{"compound": "adsorbed CH3CH2CH2CH3 on θ-CuAl2(101) with mixed Al/Cu termination", "method": "r²SCAN+rVV10//rev-vdW-DF2", "remark": "the same calculation in rev-vdW-DF2 missed its lab check on binding energies", "harmonic Gibbs free energy of adsorption at 10 Pa and 200 °C [eV]": 0.76, "harmonic Gibbs free energy of adsorption at 10 Pa and 300 °C [eV]": 0.98, "harmonic Gibbs free energy of adsorption at 10 Pa and 400 °C [eV]": 1.19}
{"compound": "the aqueous cleavage of the Si-Si bond of SiF3-SiF3 (a cluster model of silicon) by HF", "system": "3 further explicit waters, etchant at 1 mol/L, associative path", "method": "LC-ωPBE-D3(BJ)/SMD//B3LYP-D4", "remark": "this method missed its lab check", "Gibbs energy change ΔG for forming the prereaction complex from the separated reactants at 25 °C [kJ/mol]": 1.9, "ΔG at 25 °C from the separated reactants to the first transition state (Si–F bond formation with hydrogen transfer) [kJ/mol]": 4.5, "ΔG of the first intermediate (adduct) vs. separated reactants at 25 °C [kJ/mol]": -32.0, "Gibbs free energy of the second intermediate (bond cleaved, new group on the central atom) relative to the separated reactants at 25 °C [kJ/mol]": 34.9, "relative Gibbs energy of the post-reaction complex (25 °C, separated reactants as zero) [kJ/mol]": -123.1}
{"compound": "free-standing (110) slab of cubic (Fm-3m) ZrO2 with 8 cation layers", "system": "H2O uptake: 3 per 36 Å² per face", "method": "PBEsol on r²SCAN+rVV10 geometries", "remark": "not checked against measurements; the film left that phase as it relaxed, and what it became depends on the search", "slab energy in excess of the bulk crystal and free H2O at 0 K, divided by the total area of both surfaces [J m⁻²]": -0.632, "energy with respect to the bulk monoclinic (P21/c) phase and isolated H2O at 0 K [meV per cation]": -36.8}
{"compound": "aqueous-phase reaction between CH3C(O)OOH and SiH3(CH3) forming CH3COOH and SiH2(OH)(CH3)", "system": "1 M undissociated species in pure water, implicit solvent only", "method": "LC-ωPBE-D3(BJ)/SMD//B3LYP-D4", "remark": "checked against only a few measurements", "ΔG at 25 °C [kJ/mol]": -427.9}
{"compound": "gas-phase ligand exchange Ir(CH2CHCHCH2)Cp + Al(CH3)3 → Ir(CH2CHCHCH2)(CH3) + Al(CH3)2Cp", "method": "transition-state theory with Eckart tunneling on PW6B95-D3(BJ)//ωB97X-D3(BJ)", "remark": "not checked against measurements; in ωB97M-V at 300 °C it's limited by the products' separation, so only an upper bound", "decadic logarithm of the reaction rate constant in cm³ per molecule per second at 100 °C in the high-pressure limit": -32.4, "decadic logarithm of the reaction rate constant in cm³ per molecule per second at 200 °C in the high-pressure limit": -27.3, "decadic logarithm of the reaction rate constant in cm³ per molecule per second at 300 °C in the high-pressure limit": -24.0, "decadic logarithm of the reaction rate constant in cm³ per molecule per second at 400 °C in the high-pressure limit": -22.2}
{"compound": "(V_S + 2H) defect near the interface of amorphous HfO2 with a WS2 monolayer", "system": "d = 1.5 Å from interface 1 into ML WS2", "method": "TASK", "remark": "one site in one model; the passivant doesn't stay bonded at the defect; its depth differs with its charge; the same calculation in HSE06 missed its lab check", "ε(+2/+1) − E_VBM (monolayer WS2) [eV]": 1.28, "ε(+1/0) − E_VBM (monolayer WS2) [eV]": 1.45}
{"compound": "amorphous InGaZnO4 with 6.9 OH/nm²", "system": "band of the Ga-O stretch of O bonded to Ga and Si (mixed with the Si-O stretch of O bonded to Ga and Si; 2 modes per cell) at the reacting site after the step O-H* + O-SiH2(NHtBu)* → (O)2SiH2* + tBuNH2 (earlier: SiH2(NHtBu)2 binds at O-H and loses NHtBu as tBuNH2), cell area 1.2 nm²", "method": "DFT-PBEsol", "remark": "such values missed their lab check in r2SCAN+rVV10; one small patch, and a learned potential made the glass; the product may have lower forms", "intensity-weighted ⟨ν̃_harm⟩ [cm^-1]": 529}
{"compound": "gas-phase dissociation AsMe2(NiPr2) → AsMe2 + NiPr2", "method": "B2GP-PLYP-D3(BJ)//ωB97X-D3(BJ)", "remark": "not checked against measurements", "bond dissociation energy D_0 [eV]": 2.38}
{"compound": "oxo-transfer reaction Pt(PF3)3 + N2O → PtO(PF3)3 + N2 in the gas phase", "method": "ωB97X-D3(BJ)", "remark": "a species has a lower, rearranged form; a species is a high-lying triplet, not what would really form", "distance between the newly bonded Pt and O atoms in the first product [Å]": 1.95, "Mayer's bond order for the new platinum-oxygen bond in the first-listed product": 0.98, "Hirshfeld stockholder charge on the first product's platinum atom [e]": 0.12}
{"compound": "Cl_i point defect near the interface of a-HfO2 on a-In3GaZn2O8", "system": "0.3 Å into the amorphous In3GaZn2O8 from interface 2, bonded to 1 O + 1 Zn at charge +1, bonded to 2 Hf + 1 Zn at charge -1, Fermi level at the VBM of amorphous In3GaZn2O8, against Cl2 molecules", "method": "DFT-HSE06", "remark": "one site in one model; includes a wider rearrangement of the stack; not converged with the cell's size; not checked against measurements", "E^f (q = +1) [eV]": 0.83, "E^f (q = 0) [eV]": 2.98}
{"compound": "regular As–As bond carrying 2 additional H atoms, near the Al2O3/As-terminated In0.5Ga0.5As(001) interface", "system": "1.2 Å from interface 2 on the In0.5Ga0.5As side, bottom As-terminated In0.5Ga0.5As(001) surface in contact with Al2O3", "method": "HISS", "remark": "one site in one model; a lower state of another sort isn't counted; not checked against measurements", "reaction energy ΔE of passivation by atom exchange with H2 molecules, for a Fermi level in the middle of the In0.5Ga0.5As band gap (ΔE < 0 if exothermic) [eV]": -0.65}
{"compound": "zinc blende AlAs", "space_group": "F-43m", "system": "vacancy on the arsenic sublattice, net magnetization 0 μB (q = +1), 1 μB (q = 0)", "method": "DFT-HSE06", "remark": "one charge is never the lowest (negative U); such values missed their lab check", "reorganization energy in charge state +1, from the optimized geometry of charge state 0 [eV]": 0.60, "Huang–Rhys S of the final charge state +1 after a vertical transition at the geometry of charge state 0": 41, "effective vibrational energy ħΩ of the charge +1 state along the +1/0 configuration coordinate [meV]": 14, "reorganization energy in charge state 0, from the optimized geometry of charge state +1 [eV]": 0.50, "Huang–Rhys S of the final charge state 0 after a vertical transition at the geometry of charge state +1": 34, "effective vibrational energy ħΩ of the charge 0 state along the +1/0 configuration coordinate [meV]": 14}